Calculated properties

2H-WTe2 in P6_3/mmc, No. 194, As substitutional on Te, 1/16 substitution
functional: rev-vdW-DF2
length of lattice vector a: 3.533 angstrom
cell parameter along the c axis: 13.85 angstrom
mean dopant–neighbour distance over the 3 closest atoms: 2.545 angstrom
ΔV/V (per-atom volumes): -2.035 %

rhombohedral Ti2CN in R-3m, No. 166, neutral Ti-site vacancy (next to 3 C and 3 N), simulation box of 32 atoms
functional: PBEsol
mean density of states in a window of roughly ±0.4 eV centred on E_F: 0.265 states/eV per atom